Calculated properties

crystal & space group & case & theory & remark & result \\
\hline
BaTiNiP$_{2}$ & I$\bar{4}$m2 & neutral Ni on the P site, supercell of 25 atoms & r2SCAN meta-GGA & - & mean outward shift of the defect site's first shell of neighbours -0.130 Å; largest shift of a host atom 0.299 Å \\
rock-salt GaTe & Fm$\bar{3}$m & - & TM & - & density of states within about 0.4 eV of the Fermi level 0.393 states/eV per atom \\
(11$\bar{2}$0) Cr$_{2}$AlC surface & R3m & 7.0 Å thick film & DFT (PBEsol) & - & density of states within about 0.2 eV of the Fermi level 0.831 states/eV per atom; spin polarisation near the Fermi level 22.82 %; largest spin moment on one atom 1.885 μB \\
Pu2Ni2In & P4/mbm & (100) surface, 10.6 Å film & DFT (PBEsol) & not the ground state; doubtful & density of states within about 0.2 eV of the Fermi level 3.386 states/eV per atom; spin polarisation near the Fermi level 82.55 % \\
HfTe3 & P21/m & Sn substituting for Hf, 8.33% Sn & rVV10 & - & density of states within about 0.4 eV of the Fermi level 0.410 states/eV per atom \\
Nb2Ru & Fmmm & - & MACE-MPA-0 (machine-learned potential) & - & bulk modulus 227 GPa \\
BaSrLi$_{2}$Bi$_{2}$Te$_{6}$ & Pm & - & r2SCAN meta-GGA & - & calculated band gap 1.46 eV \\
(100) U$_{2}$Fe$_{2}$Sn surface & P4/mbm & 7.2 Å thick film & DFT-LDA & - & work function 3.52 eV \\